Simulation summary

Q: What does r²SCAN give for LiYb(CO3)2 [C2/c]?
A: The modulus of the Yb atomic spin moment with SO coupling is 0.81 μB.

Task: estimate the r²SCAN result for AcHgH2F8 [P-1].
Answer: modulus of the Hg atomic spin moment with SO coupling 0.30 μB

Task: estimate the r²SCAN result for Ta2Cr4Al3C3 [C2/c].
Answer: modulus of the Cr atomic spin moment with SO coupling 1.14 μB

Task: estimate the r²SCAN result for Fe3Ir2Pd [P4/mmm].
Answer: modulus of the Fe atomic spin moment with SO coupling 3.26 μB

Task: estimate the r²SCAN result for Fe2Ni5Pt4 [C2/m].
Answer: modulus of the Fe atomic spin moment with SO coupling 3.27 μB, modulus of the Ni atomic spin moment with SO coupling 0.85 μB, modulus of the Pt atomic spin moment with SO coupling 0.30 μB and total spin magnetic moment with spin-orbit coupling 11.35 μB per formula unit

Task: estimate the r2SCAN+rVV10 result for Eu2CuAuBi2 [P3m1].
Answer: modulus of the Eu atomic spin moment with SO coupling 6.83 μB and total spin magnetic moment with spin-orbit coupling 13.98 μB per formula unit

Task: estimate the r²SCAN result for CuHfTiS4 [Imma].
Answer: modulus of the Ti atomic spin moment with SO coupling 0.56 μB and total spin magnetic moment with spin-orbit coupling 0.06 μB per formula unit

Task: estimate the r2SCAN+rVV10 result for Pa3TeBr7 [P3m1].
Answer: modulus of the Pa atomic spin moment with SO coupling 1.26 μB and total spin magnetic moment with spin-orbit coupling 5.84 μB per formula unit

Task: estimate the r²SCAN result for CaCePt4 [F-43m].
Answer: modulus of the Ce atomic spin moment with SO coupling 0.88 μB

Q: What does r²SCAN give for Na3PuO4(OH)2 [Fdd2]?
A: The modulus of the Pu atomic spin moment with SO coupling is 0.94 μB and the total spin magnetic moment with spin-orbit coupling is 0.96 μB per formula unit.

Task: estimate the r2SCAN+rVV10 result for Cs3Ac2NpS6 [C2/m].
Answer: modulus of the Np atomic spin moment with SO coupling 3.53 μB

Q: What does r2SCAN+U give for Gd3U2O10 [Cm]?
A: The modulus of the Gd atomic spin moment with SO coupling is 6.84 μB and the total spin magnetic moment with spin-orbit coupling is 6.05 μB per formula unit.

Q: What does r²SCAN give for EuIrAgH6 [F-43m]?
A: The modulus of the Eu atomic spin moment with SO coupling is 6.67 μB and the total spin magnetic moment with spin-orbit coupling is 6.98 μB per formula unit.

Q: What does r2SCAN+U give for Cs3UBr2Cl6 [C2/m]?
A: The modulus of the U atomic spin moment with SO coupling is 1.03 μB and the total spin magnetic moment with spin-orbit coupling is 0.93 μB per formula unit.

Q: What does r2SCAN+rVV10 give for TlUH2F8 [P-1]?
A: The modulus of the U atomic spin moment with SO coupling is 0.80 μB and the total spin magnetic moment with spin-orbit coupling is 0.94 μB per formula unit.

Q: What does r²SCAN give for NpOF [Pmmn]?
A: The modulus of the Np atomic spin moment with SO coupling is 3.23 μB.